Calculated properties

With PBE, we obtain for LiLa4B3N6 (space group Im-3m) an enthalpy of formation of -1.02 eV per atom. With r²SCAN, we obtain for ZrFeNi4 (space group F-43m) an enthalpy of formation of -0.26 eV per atom. Calculations on Rb8Mn4F19 (space group Pm-3m) with r²SCAN+U yield an enthalpy of formation of -2.97 eV per atom. Calculations on BC8 tin with r²SCAN yield an enthalpy of formation of 0.10 eV per atom. Experiment gives Sn (grey tin, Fd-3m) a formation enthalpy of -2.09 kJ/mol (298 K, relative to white tin). With r²SCAN, we obtain for LiInF4 (space group Pbcn) an enthalpy of formation of -2.95 eV per atom. Calculations on LuAc3Te6 (space group R-3c) with r²SCAN+rVV10 yield an enthalpy of formation of -1.77 eV per atom. With PBE, we obtain for CaMgAg (space group Pnma) an enthalpy of formation of -0.30 eV per atom. Calculations on LaZn3P3 (space group P63/mmc) with PBE yield an enthalpy of formation of -0.64 eV per atom.